Calculated properties

1. Sm3AlC (Pm-3m), Sn-on-Al substitution, substitution level 1/8: HSE06 substitution energy -1.80 eV
2. (100)-oriented SrZn3 surface (C2/m), 6.1 Å thick: HSE06 computed bandgap 0.00 eV
3. TaW3Mo (Fmm2): optB86b-vdW electronic DOS in a window of about ±0.4 eV centered on the Fermi energy 0.482 states/eV per atom
4. Zr3Au2In (P4/mmm), Hf-on-Zr substitution (next to 4 Au, 4 In and 4 Zr), substitution level 1/12: r2SCAN+SOC (remark: doubtful: it includes the strain energy of another functional's geometry) substitution energy 0.26 eV
5. Mo2ReS4Se2 (Cm): r2SCAN+D3(BJ) volume 18.8 Å3/atom
6. Ba2GeTe4 (P21/m): GAM directionally averaged hole effective mass (harmonic mean) 0.417 m_0
7. Mn2CoAl (F-43m), W-on-Mn substitution (next to 4 Co and 4 Mn), substitution level 1/16: PBEsol (remark: doubtful) substitution energy 0.20 eV
8. CsLiFeS2 (Cmme), Br-on-S substitution, substitution level 1/12: r2SCAN+rVV10 substitution energy 0.60 eV
9. GaGeSe (R-3m), neutral Ga-on-Ge antisite defect, 24-atom simulation cell: r2SCAN+D3(BJ) mean radial displacement of the defect's first coordination shell (positive outward) 0.014 Å, maximum displacement of a host atom from its unrelaxed position 0.088 Å
10. NiPSe3 (C2/m), sheet, 1 layer: rVV10 (remark: not the ground state) electronic DOS in a window of about ±0.2 eV centered on the Fermi energy 0.398 states/eV per atom, spin polarisation of the electronic states near the Fermi level -11.70 %, largest single-site spin moment (m_max) 1.145 μ_B
11. ScInAl2N4 (Pmm2), Cd substituting for Al (site 1 of 2), 1 in 8: MACE-MPA-0 (machine-learned potential) substitution energy 4.36 eV
12. (110)-oriented Sc2ZrPd surface (P4/mmm), 11.6 Å thick: r2SCAN E_surf 1.35 J/m^2
13. (100)-oriented VW8 surface (I4/mmm), 18.8 Å thick: HISS computed bandgap 0.00 eV
14. In2PBi (I-42d), (110) surface, 4.5 Å film: LDA IP 5.04 eV
15. Y3LuZn4P4O4 (Pm): r2SCAN ρ 5.686 g/cm3, average distance from each atom to its closest neighbor 2.297 Å, lattice parameter a 6.690 Å, unit cell dimension b 3.864 Å, unit-cell parameter c 10.31 Å, angle β between the conventional lattice vectors a and c 102.5 deg
16. CrRu5Si4 (P4/mmm): PET-OMat-S (machine-learned potential) (remark: not the ground state) wavenumber of the lowest-lying optical phonon at the Brillouin zone centre (negative if imaginary) 61.82 cm-1
17. famatinite Cu3SbS4, Mn-on-Cu substitution (site 1 of 2), substitution level 1/12: r2SCAN lattice parameter a 5.414 Å, unit-cell parameter c 10.77 Å, avg. dopant–NN distance (4 neighbors) 2.392 Å, change in average atomic volume 1.850 %
18. (11-20)-oriented NiCo2Ge2 surface (P-6m2), 3.9 Å thick: PBEsol (remark: not the ground state; doubtful) spin polarisation of the electronic states near the Fermi level -27.57 %
19. MnSnSe4 (P-1): PBEsol+DMFT maximum long-time d-shell magnetic moment in the paramagnetic phase 3.220 μ_B, maximum equal-time d-shell moment 3.444 μ_B
20. Ti3Mo2Pt (P4/mmm), (110) surface, 6.7 Å film: PBEsol vacuum work function 4.55 eV
21. Al3AsSb2 (P63mc), neutral Al-on-As antisite defect, 48-atom supercell, elemental reference states: MACE-MPA-0 (machine-learned potential) E_form 2.11 eV
22. CdSiSb2 (I-42d): HSE06 E_f 0.00 eV atom⁻¹
23. SrPb2Te2Se (Immm): LDA (VWN) directionally averaged hole effective mass (harmonic mean) 0.182 m_0
24. TaRhCu4 (F-43m): PBEsol electronic DOS in a window of about ±0.4 eV centered on the Fermi energy 0.420 states/eV per atom, arithmetic mean of the Voigt and Reuss shear moduli 92.40 GPa, VRH-averaged elastic modulus E 243.2 GPa, elastic stiffness constant C11 360.9 GPa, elastic stiffness constant C12 150.4 GPa, elastic stiffness constant C44 84.71 GPa